When strontium tin oxide (SrSnO$_{3}$) (R$\bar{3}$) is calculated with r2SCAN, the bulk modulus B is 124 GPa.